Simulation summary

| formula | symmetry | method | V/N [Å³ per atom] |
|---|---|---|---|
| orthorhombic Y2AuSn3 | Fmmm, no. 69 | r2SCAN | 25.7 |